Relaxed structures from a DFT study of the reaction GaH(g) → GaH* (adsorption of a growth species) on H-covered InN(000-1)

They can include metastable forms and reference structures, such as a clean host or a free molecule. Learned potentials proposed many of the starting structures, and made any amorphous part.

A slab (GaH28In48N51), relaxed in r2SCAN+rVV10 with the first 45 atoms held:
128
Lattice="12.2549 0 0 -6.1275 10.6131 0 0 0 27.5" pbc="T T F"
H 3.659 0.852 6
H 9.687 2.743 6
H -1.092 3.481 6
H -2.468 4.389 6
H 3.56 6.281 6
H 5.036 7.019 6
H 3.659 7.927 6
H -2.567 9.818 6
H -1.092 10.556 6
N 4.085 0 6.337
N -2.042 3.538 6.337
N 4.085 7.075 6.337
H 10.213 0 6.707
H 1.021 1.769 6.707
H 7.149 1.769 6.707
H 4.085 3.538 6.707
H 1.021 5.307 6.707
H 7.149 5.307 6.707
H -2.043 7.075 6.707
H -5.106 8.844 6.707
H 1.021 8.844 6.707
In 4.085 0 8.457
In 10.213 0 8.457
In 1.021 1.769 8.457
In 7.149 1.769 8.457
In -2.042 3.538 8.457
In 4.085 3.538 8.457
In 1.021 5.307 8.457
In 7.149 5.307 8.457
In -2.043 7.075 8.457
In 4.085 7.075 8.457
In -5.106 8.844 8.457
In 1.021 8.844 8.457
N 2.042 0 9.145
N 8.17 0 9.145
N -1.021 1.769 9.145
N 5.106 1.769 9.145
N 2.042 3.538 9.145
N 8.17 3.538 9.145
N -1.021 5.307 9.145
N 5.106 5.307 9.145
N -4.085 7.075 9.145
N 2.042 7.075 9.145
N -1.021 8.844 9.145
N 5.106 8.844 9.145
In 2.045 -0.001 11.302
In 5.107 1.768 11.302
In 11.227 1.777 11.305
In 2.038 3.547 11.281
In 8.185 3.542 11.299
In -1.022 5.31 11.312
In 5.104 5.317 11.305
In -4.075 7.069 11.289
In 2.041 7.079 11.312
In -1.021 8.846 11.301
In 5.096 8.835 11.299
In 2.044 10.603 11.289
N 4.087 0 12.011
N 10.217 -0.001 12.012
N 1.023 1.776 12
N 7.159 1.771 11.988
N -2.037 3.544 12.036
N 4.08 3.541 12
N 1.022 5.308 12.03
N 7.15 5.303 12.012
N -2.037 7.084 12.037
N 4.079 7.075 12.035
N 1.013 8.845 12.038
N 7.144 8.837 11.987
In 1.019 1.785 14.136
In 7.198 1.776 14.123
In 4.07 3.546 14.137
In 7.115 8.803 14.122
In -2.038 10.604 14.15
In -2.031 3.558 14.189
In 1.011 5.323 14.18
In 7.159 5.28 14.157
In -2.03 7.098 14.192
In 4.059 7.076 14.188
In 0.995 8.845 14.192
In 4.102 10.592 14.158
N 5.131 1.783 14.801
N -4.112 10.597 14.799
N -1.002 1.756 14.885
N 2.043 3.534 14.95
N 8.178 3.531 14.915
N -1.018 5.331 14.923
N 5.106 5.283 14.884
N 2.018 7.083 14.923
N 8.164 7.064 14.899
N 5.106 8.833 14.916
N 2.053 10.612 14.899
N -1.041 8.876 14.991
In 5.234 1.761 16.89
In -4.143 10.495 16.887
In 11.176 1.838 17.012
In 5.085 5.407 17.008
In 8.168 7.024 17.024
In 2.091 10.593 17.024
In 8.307 3.53 17.076
In 2 3.612 17.068
In -1.064 5.277 17.083
In 2.09 7.101 17.083
In 5.045 8.727 17.077
In -1.089 8.964 17.151
N 3.975 0.186 17.724
N 7.205 1.76 17.709
N 7.124 5.245 17.718
N 7.129 8.789 17.709
N 4.152 10.609 17.718
N -1.974 3.532 17.818
N 0.998 5.352 17.768
N 4.057 7.018 17.821
N -2.055 7.116 17.757
N 0.995 8.879 17.757
N 1.364 1.703 18.003
N 3.955 3.187 18.021
H 10.251 0.021 18.741
H 7.145 1.749 18.729
H 7.117 5.283 18.741
H -5.084 8.837 18.73
H 0.73 1.709 18.808
H 4.274 3.76 18.807
H 1.004 5.34 18.79
H -2.092 7.075 18.779
H 1.05 8.89 18.779
Ga 3.21 1.503 18.931
H 3.184 1.509 20.478

A slab (GaH28In48N51), relaxed in r2SCAN+rVV10 with the first 45 atoms held:
128
Lattice="12.2549 0 0 -6.1275 10.6131 0 0 0 27.5" pbc="T T F"
H 3.659 0.852 6
H 9.687 2.743 6
H -1.092 3.481 6
H -2.468 4.389 6
H 3.56 6.281 6
H 5.036 7.019 6
H 3.659 7.927 6
H -2.567 9.818 6
H -1.092 10.556 6
N 4.085 0 6.337
N -2.042 3.538 6.337
N 4.085 7.075 6.337
H 10.213 0 6.707
H 1.021 1.769 6.707
H 7.149 1.769 6.707
H 4.085 3.538 6.707
H 1.021 5.307 6.707
H 7.149 5.307 6.707
H -2.043 7.075 6.707
H -5.106 8.844 6.707
H 1.021 8.844 6.707
In 4.085 0 8.457
In 10.213 0 8.457
In 1.021 1.769 8.457
In 7.149 1.769 8.457
In -2.042 3.538 8.457
In 4.085 3.538 8.457
In 1.021 5.307 8.457
In 7.149 5.307 8.457
In -2.043 7.075 8.457
In 4.085 7.075 8.457
In -5.106 8.844 8.457
In 1.021 8.844 8.457
N 2.042 0 9.145
N 8.17 0 9.145
N -1.021 1.769 9.145
N 5.106 1.769 9.145
N 2.042 3.538 9.145
N 8.17 3.538 9.145
N -1.021 5.307 9.145
N 5.106 5.307 9.145
N -4.085 7.075 9.145
N 2.042 7.075 9.145
N -1.021 8.844 9.145
N 5.106 8.844 9.145
In 2.048 0 11.305
In 8.171 0.001 11.289
In 5.105 1.766 11.306
In 11.228 1.776 11.308
In 2.042 3.539 11.289
In 8.179 3.539 11.308
In -1.025 5.298 11.307
In 5.102 5.315 11.308
In 2.051 7.074 11.308
In 8.169 7.074 11.289
In -1.024 8.849 11.305
In 5.101 8.837 11.307
N 4.085 0.001 12.017
N 10.213 0 12.002
N 1.021 1.768 11.999
N 7.15 1.77 12
N -2.042 3.538 12.031
N 4.085 3.539 12
N 1.021 5.307 12.002
N 7.148 5.306 12.002
N -2.042 7.075 11.999
N 4.085 7.076 12.031
N -5.107 8.845 11.999
N 1.021 8.844 11.999
In 1.014 1.766 14.149
In -2.038 7.068 14.149
In 1.023 8.836 14.149
In 7.14 8.845 14.149
In 4.09 0.008 14.172
In 7.149 1.779 14.152
In -2.042 3.538 14.196
In 4.093 3.543 14.152
In 1.014 5.317 14.155
In 7.141 5.294 14.156
In 4.085 7.076 14.196
In 4.097 10.612 14.155
N -1.013 1.758 14.877
N 5.112 1.778 14.865
N 2.041 3.538 14.868
N 8.16 3.537 14.88
N -1.017 5.318 14.881
N 5.111 5.297 14.88
N 2.029 7.077 14.877
N 8.169 7.073 14.868
N -1.02 8.84 14.861
N 5.114 8.854 14.88
N -4.089 10.612 14.861
N 2.043 10.612 14.868
In 5.095 1.751 17.028
In 11.193 1.833 17.045
In 2.038 3.54 17
In 2.119 7.072 17.045
In 8.163 7.064 17.001
In -1.047 8.858 17.002
In -4.06 10.598 17.002
In 2.046 10.611 17
In 8.25 3.535 17.05
In -1.062 5.233 17.051
In 5.064 5.375 17.05
In 5.063 8.773 17.051
N 1.024 1.757 17.669
N 7.153 1.767 17.661
N 4.081 3.541 17.661
N 10.214 3.532 17.741
N 1.016 5.311 17.674
N 7.142 5.295 17.675
N -2.044 7.071 17.666
N 4.08 7.075 17.741
N 1.01 8.841 17.668
N 7.146 8.841 17.666
N -2.043 10.611 17.673
N 4.091 10.61 17.674
H 10.199 0 18.695
H 1.033 1.756 18.691
H 7.098 1.76 18.682
H 4.102 3.489 18.682
H 1.028 5.295 18.695
H 7.151 5.31 18.696
H -2.061 7.116 18.688
H -5.063 8.848 18.688
H 1.003 8.848 18.691
Ga -2.04 10.593 19.699
H 4.921 1.463 19.835

A slab (GaH28In48N51), relaxed in r2SCAN+rVV10 with the first 45 atoms held:
128
Lattice="12.2549 0 0 -6.1275 10.6131 0 0 0 27.5" pbc="T T F"
H 3.659 0.852 6
H 9.687 2.743 6
H -1.092 3.481 6
H -2.468 4.389 6
H 3.56 6.281 6
H 5.036 7.019 6
H 3.659 7.927 6
H -2.567 9.818 6
H -1.092 10.556 6
N 4.085 0 6.337
N -2.042 3.538 6.337
N 4.085 7.075 6.337
H 10.213 0 6.707
H 1.021 1.769 6.707
H 7.149 1.769 6.707
H 4.085 3.538 6.707
H 1.021 5.307 6.707
H 7.149 5.307 6.707
H -2.043 7.075 6.707
H -5.106 8.844 6.707
H 1.021 8.844 6.707
In 4.085 0 8.457
In 10.213 0 8.457
In 1.021 1.769 8.457
In 7.149 1.769 8.457
In -2.042 3.538 8.457
In 4.085 3.538 8.457
In 1.021 5.307 8.457
In 7.149 5.307 8.457
In -2.043 7.075 8.457
In 4.085 7.075 8.457
In -5.106 8.844 8.457
In 1.021 8.844 8.457
N 2.042 0 9.145
N 8.17 0 9.145
N -1.021 1.769 9.145
N 5.106 1.769 9.145
N 2.042 3.538 9.145
N 8.17 3.538 9.145
N -1.021 5.307 9.145
N 5.106 5.307 9.145
N -4.085 7.075 9.145
N 2.042 7.075 9.145
N -1.021 8.844 9.145
N 5.106 8.844 9.145
In 2.046 0 11.304
In 8.171 0 11.29
In 5.105 1.766 11.304
In 11.228 1.776 11.308
In 2.042 3.539 11.289
In 8.179 3.539 11.308
In -1.024 5.298 11.308
In 5.103 5.315 11.308
In 2.052 7.074 11.308
In 8.169 7.073 11.289
In -1.023 8.848 11.304
In 5.1 8.837 11.308
N 4.085 0.001 12.012
N 10.213 0 12.003
N 1.02 1.769 11.998
N 7.149 1.77 12.001
N -2.042 3.538 12.033
N 4.086 3.538 12.001
N 1.021 5.307 12.003
N 7.148 5.305 12.004
N -2.042 7.075 11.999
N 4.085 7.076 12.033
N -5.107 8.844 11.999
N 1.022 8.844 11.998
In 1.012 1.767 14.148
In -2.038 7.068 14.148
In 1.025 8.836 14.148
In 7.14 8.845 14.148
In 4.087 0.003 14.164
In 7.152 1.778 14.152
In -2.043 3.539 14.199
In 4.092 3.545 14.152
In 1.014 5.317 14.157
In 7.142 5.294 14.159
In 4.086 7.075 14.199
In 4.098 10.612 14.157
N 2.039 0 14.857
N 8.171 -0.001 14.869
N -1.014 1.758 14.878
N 5.109 1.774 14.863
N 2.041 3.538 14.869
N 8.158 3.537 14.884
N -1.016 5.319 14.883
N 5.111 5.296 14.884
N -4.085 7.074 14.868
N 2.03 7.076 14.878
N -1.019 8.841 14.857
N 5.115 8.855 14.884
In 5.099 1.755 17.012
In 11.193 1.834 17.047
In 2.041 3.538 17.001
In 2.12 7.072 17.047
In 8.168 7.072 17.002
In -1.05 8.866 16.998
In -4.052 10.598 16.998
In 2.044 10.612 17.001
In 8.251 3.539 17.056
In -1.06 5.237 17.055
In 5.067 5.377 17.056
In 5.065 8.776 17.055
N 4.093 0.014 17.694
N 10.217 -0.001 17.676
N 1.025 1.754 17.666
N 7.15 1.77 17.666
N -2.038 3.535 17.743
N 4.086 3.538 17.666
N 1.019 5.31 17.676
N 7.146 5.302 17.677
N -2.04 7.075 17.668
N 4.081 7.077 17.743
N -5.108 8.846 17.668
N 1.007 8.84 17.665
H 10.196 0.003 18.697
H 7.103 1.743 18.687
H 1.04 1.761 18.688
H 4.087 3.487 18.688
H 1.032 5.293 18.697
H 7.157 5.321 18.699
H -2.073 7.123 18.689
H -5.049 8.842 18.689
H 1.005 8.858 18.687
Ga 4.175 0.135 19.702
H -2.802 9.334 20.029

A slab (GaH28In48N51), relaxed in r2SCAN+rVV10 with the first 45 atoms held:
128
Lattice="12.2549 0 0 -6.1275 10.6131 0 0 0 27.5" pbc="T T F"
H 3.659 0.852 6
H 9.687 2.743 6
H -1.092 3.481 6
H -2.468 4.389 6
H 3.56 6.281 6
H 5.036 7.019 6
H 3.659 7.927 6
H -2.567 9.818 6
H -1.092 10.556 6
N 4.085 0 6.337
N -2.042 3.538 6.337
N 4.085 7.075 6.337
H 10.213 0 6.707
H 1.021 1.769 6.707
H 7.149 1.769 6.707
H 4.085 3.538 6.707
H 1.021 5.307 6.707
H 7.149 5.307 6.707
H -2.043 7.075 6.707
H -5.106 8.844 6.707
H 1.021 8.844 6.707
In 4.085 0 8.457
In 10.213 0 8.457
In 1.021 1.769 8.457
In 7.149 1.769 8.457
In -2.042 3.538 8.457
In 4.085 3.538 8.457
In 1.021 5.307 8.457
In 7.149 5.307 8.457
In -2.043 7.075 8.457
In 4.085 7.075 8.457
In -5.106 8.844 8.457
In 1.021 8.844 8.457
N 2.042 0 9.145
N 8.17 0 9.145
N -1.021 1.769 9.145
N 5.106 1.769 9.145
N 2.042 3.538 9.145
N 8.17 3.538 9.145
N -1.021 5.307 9.145
N 5.106 5.307 9.145
N -4.085 7.075 9.145
N 2.042 7.075 9.145
N -1.021 8.844 9.145
N 5.106 8.844 9.145
In 2.051 0.001 11.307
In 8.169 0.001 11.29
In -1.024 1.777 11.308
In 5.103 1.761 11.308
In 2.042 3.538 11.289
In 8.179 3.537 11.307
In -1.026 5.299 11.308
In 5.104 5.312 11.305
In -4.083 7.076 11.289
In 2.046 7.076 11.306
In 5.104 8.839 11.305
In -1.026 8.852 11.308
N 4.085 0.001 12.03
N 10.214 -0.001 11.999
N 1.021 1.768 12.002
N 7.149 1.77 12.002
N -2.042 3.537 12.03
N 4.086 3.538 11.999
N 1.021 5.306 12.001
N 7.149 5.306 11.999
N -2.041 7.075 12.002
N 4.084 7.076 12.018
N -5.106 8.845 11.999
N 1.02 8.845 12
In 10.219 0.004 14.149
In 4.092 3.532 14.149
In 7.153 5.299 14.149
In -5.103 8.852 14.149
In 4.085 0 14.195
In 1.017 1.759 14.155
In 7.144 1.781 14.155
In -2.042 3.538 14.195
In 1.014 5.312 14.153
In -2.027 7.076 14.156
In 4.075 7.075 14.174
In 1.013 8.84 14.153
N 8.172 0.002 14.867
N -1.015 1.756 14.877
N 5.112 1.78 14.877
N 2.044 3.537 14.869
N 8.158 3.54 14.881
N -1.015 5.315 14.879
N 5.11 5.303 14.859
N -4.082 7.076 14.867
N 2.032 7.076 14.869
N -1.016 8.836 14.879
N 5.11 8.847 14.864
N -4.098 10.612 14.879
In 2.124 0.002 17.048
In 8.17 0.007 16.999
In 5.07 1.7 17.046
In -1.056 1.837 17.044
In 2.044 3.534 17.001
In -1.058 5.237 17.049
In 5.112 5.333 17.001
In -4.07 7.076 17
In 2.064 7.084 17.035
In 5.101 8.812 17.006
In -1.061 8.915 17.05
In 8.254 3.537 17.052
N 4.086 0.004 17.74
N 1.02 1.763 17.674
N 7.148 1.777 17.674
N -2.037 3.534 17.741
N 4.095 3.545 17.666
N 1.022 5.303 17.661
N 7.157 5.307 17.665
N -2.029 7.076 17.675
N 4.088 7.069 17.673
N -5.104 8.846 17.668
N 1.016 8.855 17.659
N 4.094 10.606 17.671
H 1.028 1.781 18.695
H 7.154 1.759 18.696
H 4.099 3.561 18.688
H 1.049 5.345 18.683
H 7.115 5.342 18.686
H -2.046 7.075 18.696
H 1.056 8.809 18.679
H 7.133 8.812 18.689
H 4.083 10.603 18.693
Ga 4.07 6.902 19.696
H 2.385 7.163 19.808
